wurtzite GaN (No. 186), point defect Cr<sub>Ga</sub>, charge -1, spin 2, about C3v symmetry, nucleus: Ga with 4 N at 1.92 to 1.97 Å, 3.17 Å from the atom with the most spin, mean of 3 alike | hybrid DFT (HSE06) (remark: the isotropic part lacks core polarization) | isotropic ⁶⁹Ga hyperfine coupling a: 20.4 MHz | axial ⁶⁹Ga hyperfine coupling b (A∥ = a + 2b): 0.88 MHz